Simulation summary

RhCl3 + HCOOH → Rh(HCOO)Cl2 + HCl protolysis transition state in the gas phase, singlet path; ωB97X-D3(BJ); imaginary frequency ν‡ (absolute value): 163 1/cm; sum of Hirshfeld atomic charges Σq over the fragment from reactant 1: 0.05 e
transition state of the gas-phase reaction Mo(cyclo[CH2CHCHCHCHCHCH])(CO)2 + HOSiH2OSiH2OH → MoH(cyclo[CH2CHCHCHCHCHCH])(OSiH2OSiH2OH)(CO)2, singlet path; second reactant: a molecular model of a pair of neighbouring silanols; surface modeled: silica; ωB97X-D3(BJ); imaginary frequency ν‡ (absolute value): 1170 1/cm; sum of Hirshfeld atomic charges Σq over the fragment from reactant 1: 0.28 e
transition structure for formation of AlCl2I and SiH2ClI via gas-phase ligand exchange of AlCl3 with SiH2I2, singlet path; ωB97X-D3(BJ); imaginary frequency ν‡ (absolute value): 127 1/cm; sum of Hirshfeld atomic charges Σq over the fragment from reactant 1: -0.11 e
transition state of the gas-phase reaction MoOCl4 + Si(NH2)(OSiH3)3 → MoO(NHSi(OSiH3)3)Cl3 + HCl, singlet path; second reactant: a molecular model of an amino group on oxide; surface modeled: silicon oxynitride; ωB97X-D3(BJ); imaginary frequency ν‡ (absolute value): 526 1/cm; sum of Hirshfeld atomic charges Σq over the fragment from reactant 1: 0.10 e
transition state of the gas-phase oxidative addition Rh(Me-amd)(CO) + NH3 → RhH(Me-amd)(NH2)(CO), singlet path; Me-amd: N,N'-dimethylacetamidinate; ωB97X-D3(BJ); imaginary frequency ν‡ (absolute value): 860 1/cm; sum of Hirshfeld atomic charges Σq over the fragment from reactant 1: 0.14 e
ZnCl2 + HI → ZnClI + HCl protolysis transition state in the gas phase, singlet path; ωB97X-D3(BJ); imaginary frequency ν‡ (absolute value): 637 1/cm; sum of Hirshfeld atomic charges Σq over the fragment from reactant 1: -0.04 e
Co(CH2CHCH2)(CO)3 + CH3OH → Co(CH3O)(CO)3 + CH3CHCH2 protolysis transition state in the gas phase, triplet path; ωB97X-D3(BJ); imaginary frequency ν‡ (absolute value): 978 1/cm; sum of Hirshfeld atomic charges Σq over the fragment from reactant 1: 0.04 e; α minus β electron population on the first reactant's atoms: 1.90
MoO2Cl2 + N2H4 → MoO2(NH2NH)Cl + HCl protolysis transition state in the gas phase, singlet path; ωB97X-D3(BJ); imaginary frequency ν‡ (absolute value): 46 1/cm; Cl–H distance for the extra bond between the two reactants: 2.02 Å; Cl-H MBO (additional reactant–reactant bond): 0.23; sum of Hirshfeld atomic charges Σq over the fragment from reactant 1: -0.37 e
transition state of the gas-phase abstraction reaction between ZnCl2 and SiH3 to give ZnCl and SiH3Cl, doublet path; ωB97X-D3(BJ); imaginary frequency ν‡ (absolute value): 193 1/cm; Zn–Si distance for the extra bond between the two reactants: 2.58 Å; Zn-Si MBO (additional reactant–reactant bond): 0.55; sum of Hirshfeld atomic charges Σq over the fragment from reactant 1: -0.02 e; α minus β electron population on the first reactant's atoms: 0.62
transition state of the gas-phase abstraction reaction between SiHCl3 and NH2 to give SiCl3 and NH3, doublet path; ωB97X-D3(BJ); imaginary frequency ν‡ (absolute value): 1003 1/cm; Si–N distance for the extra bond between the two reactants: 2.99 Å; Si-N MBO (additional reactant–reactant bond): 0.14; sum of Hirshfeld atomic charges Σq over the fragment from reactant 1: 0.01 e; α minus β electron population on the first reactant's atoms: 0.31
the transition state of the gas-phase oxidative addition W(CO)5 + HCl → WHCl(CO)5, singlet path; ωB97X-D3(BJ); imaginary frequency ν‡ (absolute value): 864 1/cm; sum of Hirshfeld atomic charges Σq over the fragment from reactant 1: 0.10 e
WCl5 + SiF(OSiH3)3 → WCl4F + SiCl(OSiH3)3 transition state (gas phase), doublet path; second reactant: a molecular model of a fluoride; surface modeled: silica; ωB97X-D3(BJ); imaginary frequency ν‡ (absolute value): 126 1/cm; sum of Hirshfeld atomic charges Σq over the fragment from reactant 1: 0.06 e; α minus β electron population on the first reactant's atoms: 0.99
transition structure for formation of TaClF4 and SiCl3F via gas-phase ligand exchange of TaF5 with SiCl4, singlet path; ωB97X-D3(BJ); imaginary frequency ν‡ (absolute value): 90 1/cm; sum of Hirshfeld atomic charges Σq over the fragment from reactant 1: -0.01 e
transition state of the gas-phase abstraction reaction between SiHCl3 and SiH3 to give SiHCl2 and SiH3Cl, doublet path; ωB97X-D3(BJ); imaginary frequency ν‡ (absolute value): 162 1/cm; length of the additional Si–Si bond between the two reactants: 2.53 Å; MBO(Si–Si) for the extra bond between the two reactants: 0.55; sum of Hirshfeld atomic charges Σq over the fragment from reactant 1: -0.07 e; α minus β electron population on the first reactant's atoms: 0.67
TS for gas-phase activation of NH3 by MoCl4 via oxidative addition to form MoH(NH2)Cl4, singlet path; ωB97X-D3(BJ); imaginary frequency ν‡ (absolute value): 1098 1/cm; sum of Hirshfeld atomic charges Σq over the fragment from reactant 1: -0.06 e
transition state of the gas-phase ligand exchange Ir(acac)(cod) + Si2H6 → IrH(cod) + CH3C(O)CHC(CH3)OSiH2SiH3, singlet path, step 2 of 2; acac: acetylacetonate, cod: 1,5-cyclooctadiene; ωB97X-D3(BJ); imaginary frequency ν‡ (absolute value): 129 1/cm; Ir–Si distance for the extra bond between the two reactants: 2.52 Å; Ir-Si MBO (additional reactant–reactant bond): 0.59; sum of Hirshfeld atomic charges Σq over the fragment from reactant 1: 0.16 e
the transition state of the gas-phase abstraction Rh(acac)3 + OH → Rh(CH3C(O)CHC(CH2)O)(acac)2 + H2O, doublet path; acac: acetylacetonate; ωB97X-D3(BJ); imaginary frequency ν‡ (absolute value): 1311 1/cm; sum of Hirshfeld atomic charges Σq over the fragment from reactant 1: 0.12 e; α minus β electron population on the first reactant's atoms: 0.37
the transition state of the gas-phase abstraction Ru(C6H6)(chd) + Cl → Ru(cyclo[CH2CHCHCHCHCH])(C6H6) + HCl, doublet path; chd: 1,3-cyclohexadiene; ωB97X-D3(BJ); imaginary frequency ν‡ (absolute value): 846 1/cm; sum of Hirshfeld atomic charges Σq over the fragment from reactant 1: 0.38 e; α minus β electron population on the first reactant's atoms: 0.83
transition state of the gas-phase reaction Hf(CH3O)3Cp + cyclo[NHSiH2NHSiH2] → Hf(cyclo[NSiH2NHSiH2])(CH3O)3 + CpH, singlet path; second reactant: a molecular model of a silazane ring of two Si; surface modeled: silicon nitride; ωB97X-D3(BJ); imaginary frequency ν‡ (absolute value): 921 1/cm; sum of Hirshfeld atomic charges Σq over the fragment from reactant 1: 0.12 e
transition structure for formation of SiCl3N(CH3)2 and SiH3Cl via gas-phase ligand exchange of SiCl4 with SiH3N(CH3)2, singlet path; ωB97X-D3(BJ); imaginary frequency ν‡ (absolute value): 219 1/cm; sum of Hirshfeld atomic charges Σq over the fragment from reactant 1: -0.14 e
transition state of the gas-phase oxidative addition MoCp(CO)(NO) + NH3 → MoH(NH2)Cp(CO)(NO), singlet path; ωB97X-D3(BJ); imaginary frequency ν‡ (absolute value): 1082 1/cm; C–H distance for the extra bond between the two reactants: 1.83 Å; C-H MBO (additional reactant–reactant bond): 0.17; sum of Hirshfeld atomic charges Σq over the fragment from reactant 1: 0.12 e
the transition state of the gas-phase oxidative addition Co(CO)3 + SiH2Cl2 → Co(SiH2Cl)Cl(CO)3, doublet path; ωB97X-D3(BJ); imaginary frequency ν‡ (absolute value): 108 1/cm; sum of Hirshfeld atomic charges Σq over the fragment from reactant 1: 0.11 e; α minus β electron population on the first reactant's atoms: 1.05
activated complex in the gas-phase addition reaction between MoO2Br2 and H2O that gives MoO(OH)2Br2, singlet path; ωB97X-D3(BJ); imaginary frequency ν‡ (absolute value): 1433 1/cm; sum of Hirshfeld atomic charges Σq over the fragment from reactant 1: -0.02 e
the transition state of the gas-phase silylation Ir(C2H4)2Cp + SiH4 → Ir(C2H4)2(SiH3) + CpH, singlet path, step 2 of 2; ωB97X-D3(BJ); imaginary frequency ν‡ (absolute value): 640 1/cm; Ir–H distance for the extra bond between the two reactants: 1.59 Å; Ir-H MBO (additional reactant–reactant bond): 0.65; sum of Hirshfeld atomic charges Σq over the fragment from reactant 1: 0.00 e